Simulation summary

Compound	Symmetry	Case	Theory	Computed energy gap [eV]
MgZrPd2	Fm-3m	(110) surface, 6.9 Å film	mBEEF	0.00